| Compound | Symmetry | Case | lab value | Functional | Remark | Result |
|---|---|---|---|---|---|---|
| Cu3Au-type TiPt$_{3}$ | - | - | - | optB88-vdW | - | mean Fermi velocity 2.191 10⁵ m/s |
| Sc$_{2}$OsNi | P4/mmm, No. 123 | - | - | OFR2 | - | mean Fermi velocity 4.655 10⁵ m/s |
| L12 Ni$_{3}$Fe | - | - | - | LDA | doubtful | mean Fermi velocity 2.793 10⁵ m/s |
| ZrPo | P6$_{3}$/mmc, No. 194 | - | - | HSE06 | doubtful | mean Fermi velocity 4.121 10⁵ m/s |
| PdBiSn | R3m, No. 160 | - | - | LDA | doubtful | mean Fermi velocity 7.851 10⁵ m/s |
| ordered Hf$_{0.5}$Zr$_{0.5}$N | P$\bar{6}$m2, No. 187 | - | - | r2SCAN+SOC | doubtful | mean Fermi velocity 4.696 10⁵ m/s |
| Ni3Al | I4/mmm | - | Ni3Al (L1_2, Pm-3m): shear modulus = 77.3 GPa, Young's modulus = 200 GPa (298 K) | HSE06 | - | mean Fermi velocity 4.494 10⁵ m/s; shear modulus (Hill average) 67.96 GPa; Young's modulus (Hill average) 182.5 GPa; elastic constant C11 276.8 GPa; elastic constant C12 117.8 GPa; elastic constant C13 183.9 GPa |
| Ni3Ga | I4/mmm | +1.5% uniaxial strain along [110] | - | optB86b-vdW | - | mean Fermi velocity 1.877 10⁵ m/s |